First-principles data

At the HSE12s level, wurtzite InBi (remark: doubtful: it includes the strain energy of another functional's geometry) shows a total energy with respect to the P4/nmm structure of -42.69 meV per atom.
According to LDA (VWN), LaSF (space group P-6m2) (remark: doubtful: it includes the strain energy of another functional's geometry) has a total energy with respect to the P4/nmm structure of 68.32 meV per atom.
According to TPSS, TiVGe (space group I4/mmm) (remark: doubtful: it includes the strain energy of another functional's geometry) has a total energy with respect to the P4/nmm structure of 0.95 meV per atom.
At the HISS level, ZrTaSi (space group I4/mmm) (remark: doubtful: it includes the strain energy of another functional's geometry) shows a total energy with respect to the P4/nmm structure of -2.70 meV per atom.
At the optB88-vdW level, TaVGe (space group I4/mmm) (remark: doubtful: it includes the strain energy of another functional's geometry) shows a total energy with respect to the P4/nmm structure of 11.36 meV per atom.
At the HSE06 level, Ta2Pd (space group Fmmm) (remark: doubtful: it includes the strain energy of another functional's geometry) shows a total energy with respect to the P4/nmm structure of 49.57 meV per atom.
At the LDA level, CsRbTe (space group P4_2/mmc) (remark: doubtful: it includes the strain energy of another functional's geometry) shows a total energy with respect to the P4/nmm structure of 9.48 meV per atom.
At the HSE12 level, HfTaSi (space group Fmmm) (remark: doubtful: it includes the strain energy of another functional's geometry) shows a total energy with respect to the P4/nmm structure of 1.04 meV per atom.
According to rev-vdW-DF2, LuSeF (space group P-6m2) has a total energy with respect to the P4/nmm structure of 16.78 meV per atom.
At the LDA level, BaZrN2 (space group I-42d) (remark: doubtful: it includes the strain energy of another functional's geometry) shows a total energy with respect to the P4/nmm structure of 103.6 meV per atom.